Calculated properties

Nb₂PtSe₂S₄ (C2/m), at 300 K
functional: r2SCAN+rVV10
cutoff frequency for 50% of the phonon heat transport in 100 nm grains: 84 1/cm
cutoff frequency for 90% of the phonon heat transport in 100 nm grains: 201 1/cm

Cs3V2Cl9 (P63/mmc), at 300 K
functional: r2SCAN+U+rVV10
cutoff frequency for 50% of the phonon heat transport in 100 nm grains: 28 1/cm
cutoff frequency for 90% of the phonon heat transport in 100 nm grains: 65 1/cm

BeIn2Se4 (I-42m), at 600 K
functional: r2SCAN+rVV10
cutoff frequency for 50% of the phonon heat transport in 100 nm grains: 42 1/cm
cutoff frequency for 90% of the phonon heat transport in 100 nm grains: 78 1/cm

Ca₂LaRuO₆ (Pc), at 600 K
functional: DFT-r2SCAN
cutoff frequency for 50% of the phonon heat transport in 100 nm grains: 53 1/cm
cutoff frequency for 90% of the phonon heat transport in 100 nm grains: 289 1/cm

KAlTe₂ (I4/mcm), at 300 K
functional: r2SCAN+rVV10
cutoff frequency for 50% of the phonon heat transport in 100 nm grains: 62 1/cm
cutoff frequency for 90% of the phonon heat transport in 100 nm grains: 305 1/cm

brannerite-type MnV2O6 (C2/m), at 600 K
functional: r2SCAN+U
cutoff frequency for 50% of the phonon heat transport in 100 nm grains: 151 1/cm
cutoff frequency for 90% of the phonon heat transport in 100 nm grains: 700 1/cm

BaP₄Te₂ (Pnma), at 600 K
functional: r2SCAN+rVV10
cutoff frequency for 50% of the phonon heat transport in 100 nm grains: 85 1/cm
cutoff frequency for 90% of the phonon heat transport in 100 nm grains: 188 1/cm

Cu₂HgGeTeS₃ (Cm), at 300 K
functional: DFT-r2SCAN
cutoff frequency for 50% of the phonon heat transport in 100 nm grains: 38 1/cm
cutoff frequency for 90% of the phonon heat transport in 100 nm grains: 101 1/cm

perovskite ErMnO₃, at 600 K
functional: r2SCAN+U
cutoff frequency for 50% of the phonon heat transport in 100 nm grains: 78 1/cm
cutoff frequency for 90% of the phonon heat transport in 100 nm grains: 460 1/cm

La₄N₂S₃ (C2/m), at 600 K
functional: r2SCAN+rVV10
cutoff frequency for 50% of the phonon heat transport in 100 nm grains: 62 1/cm
cutoff frequency for 90% of the phonon heat transport in 100 nm grains: 193 1/cm

In2IrO6 (Pnnm), at 300 K
functional: DFT-r2SCAN
cutoff frequency for 50% of the phonon heat transport in 100 nm grains: 65 1/cm
cutoff frequency for 90% of the phonon heat transport in 100 nm grains: 170 1/cm

NASICON-type CsZr₂(PO₄)₃, at 600 K
functional: DFT-r2SCAN
cutoff frequency for 50% of the phonon heat transport in 100 nm grains: 93 1/cm
cutoff frequency for 90% of the phonon heat transport in 100 nm grains: 328 1/cm